DFT results

hexagonal La2O3 in P-3m1 / GW (G0W0@PBE) / theoretical band gap 5.40 eV; vs measured: band gap = 5.7 eV